When F segregated at the Σ5 (210)[001] symmetric tilt grain boundary in fcc Rh (1 solute atom per 0.81 nm²) is calculated with r2SCAN meta-GGA (remark: only its sign was checked against measurements; the host has moments that may be an artifact), the Rice-Wang strengthening energy per solute atom (positive = strengthening, negative = embrittling), solute in its most stable site on either fracture surface is -2.80 eV and the change in ideal work of separation per area, solute in its most stable free-surface site on either side is -0.56 J/m2.